Calculated properties

| Formula | Symmetry | System | Theory | Remark | Result |
|---|---|---|---|---|---|
| Ga₄NP₂Sb | P3m1 | -1% uniaxial strain along [1-100] | r2SCAN+rVV10 | - | density of electronic states g(E) within roughly 0.2 eV on either side of the Fermi level 0.102 states/eV per atom |
| La₂ScAg₃ | P4/mmm | - | WC | - | density of electronic states g(E) within roughly 0.2 eV on either side of the Fermi level 1.056 states/eV per atom |
| tetragonal molybdenum dioxide | - | - | PBEsol+SOC | - | density of electronic states g(E) within roughly 0.2 eV on either side of the Fermi level 0.457 states/eV per atom; maximum spin magnetic moment on a single atom 1.712 Bohr magnetons; highest atom-resolved orbital moment mL in absolute value 0.067 Bohr magnetons |
| Cu₃AsS₄ | P4̄3m | - | DFT (LDA) | - | density of electronic states g(E) within roughly 0.2 eV on either side of the Fermi level 0.281 states/eV per atom |
| Ti₃WCu₂ | P4/mmm | - | BLYP | - | density of electronic states g(E) within roughly 0.2 eV on either side of the Fermi level 1.254 states/eV per atom |
| V₂Ag₃Zn | P4/mmm | - | DFT-HSE06 | not the ground state; doubtful | density of electronic states g(E) within roughly 0.2 eV on either side of the Fermi level 0.667 states/eV per atom |
| V₂Tl | I4/mmm | on the lattice of Nb2Tl | DFT (LDA) | - | density of electronic states g(E) within roughly 0.2 eV on either side of the Fermi level 1.036 states/eV per atom; average band velocity magnitude at EF 2.622 10⁵ m/s |
| V4N | Cmmm | - | DFT-r2SCAN | - | density of electronic states g(E) within roughly 0.2 eV on either side of the Fermi level 0.502 states/eV per atom; directionally averaged bare plasma frequency 4.066 eV; bulk resistivity × MFP, directional mean 12.47 10⁻¹⁶ Ω m² |
| Sr₂Ag₃In | Cm | at 1 GPa | DFT (LDA) | - | density of electronic states g(E) within roughly 0.2 eV on either side of the Fermi level 0.595 states/eV per atom |
| BaZn₂SiSn | I4mm | on the lattice of BaZn2AlSn | DFT-HSE06 | - | density of electronic states g(E) within roughly 0.2 eV on either side of the Fermi level 0.143 states/eV per atom |
| CuZn₂Al₆ | P6̄2m | - | HISS | - | density of electronic states g(E) within roughly 0.2 eV on either side of the Fermi level 0.229 states/eV per atom |
| MoZn3 | P4/mmm | - | DFT (LDA) | - | density of electronic states g(E) within roughly 0.2 eV on either side of the Fermi level 0.467 states/eV per atom; average band velocity magnitude at EF 5.236 10⁵ m/s |
| SrCdAg₅ | I4̄m2 | - | DFT-HSE06 | doubtful | density of electronic states g(E) within roughly 0.2 eV on either side of the Fermi level 0.381 states/eV per atom |
| NbNi₂ | P6/mmm | - | r2SCAN+rVV10 | - | density of electronic states g(E) within roughly 0.2 eV on either side of the Fermi level 1.359 states/eV per atom; average band velocity magnitude at EF 3.193 10⁵ m/s |
| Nb₂W₃Ta₄ | P3̄m1 | - | r2SCAN+SOC | - | density of electronic states g(E) within roughly 0.2 eV on either side of the Fermi level 0.917 states/eV per atom |
| Zr₃Ti₃Ge₂As | P6̄2m | -1% biaxial strain in the (0001) plane | HISS | - | density of electronic states g(E) within roughly 0.2 eV on either side of the Fermi level 0.166 states/eV per atom; energy difference ΔE with respect to the unstrained lattice 3.138 meV atom⁻¹; avg. in-plane stress (+ = tension) -2.997 GPa |
| YCo3B2 | P6/mmm | at 5 GPa | TM | - | density of electronic states g(E) within roughly 0.2 eV on either side of the Fermi level 0.530 states/eV per atom |
| Ti2PdCoZn2In2 | P-4m2 | - | DFT-PBEsol | - | density of electronic states g(E) within roughly 0.2 eV on either side of the Fermi level 0.355 states/eV per atom |
| ZrZnAl2 | P4/mmm | - | DFT-r2SCAN | - | density of electronic states g(E) within roughly 0.2 eV on either side of the Fermi level 0.235 states/eV per atom |
| HfZrWC₂ | R3m | - | N12 | - | density of electronic states g(E) within roughly 0.2 eV on either side of the Fermi level 0.320 states/eV per atom |
| MoPt | Pmma | - | DFT (LDA) | - | density of electronic states g(E) within roughly 0.2 eV on either side of the Fermi level 0.752 states/eV per atom; average band velocity magnitude at EF 3.667 10⁵ m/s |
| YAu₂Ga₂ | I4/mmm | - | optB88-vdW | - | density of electronic states g(E) within roughly 0.2 eV on either side of the Fermi level 0.441 states/eV per atom |
| Nb₂Au₃ | Immm | - | vdW-DF2 | - | density of electronic states g(E) within roughly 0.2 eV on either side of the Fermi level 0.740 states/eV per atom |
| Au₂PdIn | I4̄m2 | - | r2SCAN+rVV10 | - | density of electronic states g(E) within roughly 0.2 eV on either side of the Fermi level 0.369 states/eV per atom |